Q: What does PET-OMAD-S (machine-learned potential) give for Zr3MoSi2Ge2 (space group Pmm2)?
A: The lowest optical phonon at the zone centre (negative if imaginary) is 34.37 cm⁻¹.

Q: What does GGA-PBEsol give for zinc-blende InP (space group No. 216) (-2% (110) biaxial strain)?
A: The lowest optical phonon at the zone centre (negative if imaginary) is 302.7 cm⁻¹.

Q: What does HSE06 hybrid DFT give for Zr6Ti4CuAg (space group I4/mmm)?
A: The lowest optical phonon at the zone centre (negative if imaginary) is 76.73 cm⁻¹.

Q: What does PET-OMat-S (machine-learned potential) give for Pt₅Mn (space group No. 65) (under biaxial strain of +2% in the (010) plane, other dimensions fixed)?
A: The lowest optical phonon at the zone centre (negative if imaginary) is 82.15 cm⁻¹.

Q: What does PET-MAD-S 1.6+D3(BJ) (machine-learned potential) give for Sn₅SiAs₆ (space group No. 8)?
A: The lowest optical phonon at the zone centre (negative if imaginary) is 46.05 cm⁻¹.

Q: What does HSE06 hybrid DFT give for ZnBeGe₂As₄ (space group No. 82) (-1% [110] uniaxial strain)?
A: The lowest optical phonon at the zone centre (negative if imaginary) is 90.15 cm⁻¹.

Task: estimate the GGA-PBEsol result for LaSeO₃F (space group No. 2) (-4.5% strain along [001], no Poisson relaxation).
Answer: lowest optical phonon at the zone centre (negative if imaginary) 33.00 cm⁻¹, mean electronic relative permittivity 3.062 and long-wavelength refractive index (mean over directions) 1.750

Q: What does SevenNet-0 (machine-learned potential) give for Nb2IrPd (space group P4/mmm)?
A: The lowest optical phonon at the zone centre (negative if imaginary) is 68.77 cm⁻¹.

Task: estimate the HSE06 hybrid DFT result for C49 HfSi₂ (+1% (010) biaxial strain).
Answer: lowest optical phonon at the zone centre (negative if imaginary) 106.3 cm⁻¹

Task: estimate the r2SCAN meta-GGA result for Ni₂Cr (space group No. 63).
Answer: lowest optical phonon at the zone centre (negative if imaginary) 163.3 cm⁻¹

Q: What does r2SCAN meta-GGA give for OsPSb (space group No. 31)?
A: The lowest optical phonon at the zone centre (negative if imaginary) is 103.8 cm⁻¹, the mean lattice thermal conductivity at 300 K is 31.46 W/(m K) and the mean lattice thermal conductivity at 300 K with a single isotope of each element is 32.96 W/(m K).

Q: What does r2SCAN meta-GGA give for LiSePS (space group No. 6)?
A: The lowest optical phonon at the zone centre (negative if imaginary) is 112.4 cm⁻¹.

Task: estimate the PET-MAD-S 1.6 (machine-learned potential) result for Al₉CuMo₂ (space group No. 149).
Answer: lowest optical phonon at the zone centre (negative if imaginary) 126.3 cm⁻¹

Task: estimate the HSE06 hybrid DFT result for SnZnRb₂Te₄ (space group No. 121).
Answer: lowest optical phonon at the zone centre (negative if imaginary) 45.55 cm⁻¹

Q: What does HSE06 hybrid DFT give for SrYLiSe3 (space group Cmcm)?
A: The lowest optical phonon at the zone centre (negative if imaginary) is 43.42 cm⁻¹.

Q: What does PET-OMat-S (machine-learned potential) give for Ni₅Nb (space group No. 216) (at a pressure of 4 GPa)?
A: The lowest optical phonon at the zone centre (negative if imaginary) is 77.75 cm⁻¹.